Within HSE06, a neutral O-site vacancy (site 1 of 3) in double perovskite Ca2CoTeO6 (40-atom supercell) is found to have a largest shift of a host atom of 0.180 Å.

Within TM, a Se-for-S substitution in orthorhombic Mg4STe3 in #31 (1/4 substitution) is found to have a calculated widest gap near the Fermi level of 2.672 eV and a calculated gap between filled and empty levels of 2.672 eV.